Calculations on trigonal SnGePb₆ [#156] with MS1 yield a density of states within about 0.2 eV of the Fermi level of 0.272 states/eV per atom. Calculations on tetragonal WRu₂Cu [#123] with mBEEF yield a volume of 13.5 Å³/atom. With SevenNet-0 (machine-learned potential), we obtain for NaRb2TlI6 [R-3] an energy of formation of -1.10 eV/atom. With r2SCAN, we obtain for rhombohedral InGeSb [#166] a density of states within about 0.2 eV of the Fermi level of 0.135 states/eV per atom. With rMS-RPBEl, we obtain for Sc2S [P-3m1] an energy of formation of -1.21 eV/atom. With r2SCAN, we obtain for tetragonal BaNiPF [#129] a volume of 18.7 Å³/atom. With r2SCAN+D3(BJ)+SOC, we obtain for NbTiN2 [Pmc21] a density of states within about 0.2 eV of the Fermi level of 0.569 states/eV per atom. With MEAM (force field), we obtain for tetragonal MnFe₂Co₃ [#123] (+1.2% biaxial strain parallel to (110)) a volume of 11.7 Å³/atom. With r2SCAN, we obtain for PbHg2ZnTe2S2 [Pmm2] (remark: doubtful: the gap is so narrow that the bands may be inverted) a hole mass (harmonic mean over directions) of 0.603 m_e. Calculations on triclinic AlIn₃N₂PAs [#1] with LDA yield an energy of mixing from In4N2PAs and Al4N2PAs in the I-4 structure of -7.490 meV/atom. With PET-OMAD-S (machine-learned potential), we obtain for Sc3In2AlN6 [P-3m1] a lowest optical phonon at the zone centre (negative if imaginary) of 73.22 cm⁻¹, a mean lattice thermal conductivity at 300 K of 8.036 W/(m K), a lattice thermal conductivity across the c axis at 300 K of 8.982 W/(m K), a lattice thermal conductivity along the c axis at 300 K of 6.145 W/(m K) and a mean lattice thermal conductivity at 300 K with a single isotope of each element of 8.041 W/(m K). Calculations on monoclinic KRbLaSbSe₄ [#10] with r2SCAN yield a volume of 32.0 Å³/atom. With HSE06, we obtain for Ba2Ca2Au4As3P [Cm] a theoretical band gap of 0.00 eV. Calculations on Mg3Ga2O6 [R3m] with GW (G0W0@HSE06) yield a theoretical band gap of 5.06 eV. With PBEsol0, we obtain for trigonal RbNiBiF₆ [#143] a largest spin moment on one atom of 1.780 μB. With HSE06, we obtain for triclinic LaPtO₄ [#2] (remark: doubtful: the run may have ended in a false, metastable or unconverged electronic or spin state; without LO-TO splitting) a top optical phonon of 1048 cm-1.